Compound, Space group, Case, Method, Remark, Result
LaAl3, -, "(0001) film, about 9 Å thick", DFT (LDA), doubtful, work function 3.4 eV
triclinic ordered Zr₀.₂₅Ti₀.₇₅O₂, #1, -, GFN1-xTB (tight binding), doubtful: it relaxed to a cell whose proportions differ from the given one's by over 8%, volume 11 Å³ per atom
trigonal Hf₂TiNb₃N₆, #156, "neutral N vacancy (site 3 of 6), 48-atom host supercell, chemical potentials taken from the elemental phases", DFT-r2SCAN, -, defect formation energy 3.2 eV
Li2Mg, Cmcm, -, PBE+D3(BJ), -, density of states within about 0.2 eV of the Fermi level 0.458 states/eV per atom
monoclinic Ga₃Al₃P₂As₄, #8, -, DFT-PBE, -, energy of formation -0.4 eV per atom
monoclinic ordered Ge₀.₅Si₀.₅O₂, #4, "(001)-oriented surface, d_slab = 21.4 Å", PBE+D3, -, electron affinity 5.5 eV
monoclinic InGaAl₂N₄, #6, -, AM05, -, calculated widest gap near the Fermi level 1.994 eV; calculated gap between filled and empty levels 1.994 eV
InGa2AlSb4, Cm, -, DFT-r2SCAN, -, mean electron mass 0.04 electron masses
Fe2CoNi, P4/mmm, "(110) surface, 7.2 Å film", DFT-PBE, -, mean distance to the nearest neighbour 2.457 Å; distance between the film's outermost nuclei 5.451 Å; shortest distance between two atoms 2.437 Å
rhombohedral ordered AlAs₀.₅Sb₀.₅, #160, "(112̄0)-oriented surface, d_slab = 10.5 Å", DFT-PBEsol, -, mean distance to the nearest neighbour 2.501 Å; distance between the film's outermost nuclei 9.236 Å; shortest distance between two atoms 2.428 Å
cubic HfIr₃, #221, "neutral interstitial O atom, 32-atom host supercell", DFT-PBEsol, -, density of states within about 0.4 eV of the Fermi level 0.634 states/eV per atom
trigonal Ga₅AlN₆, #157, "C atom occupying a N lattice site (site 1 of 3), 5.56% C-doped", DFT (LDA), "doubtful: the moment doesn't fit the electron count, so bands are partly filled on this k-mesh", net spin moment of the cell 0.792 μB; largest spin moment on one atom 0.105 μB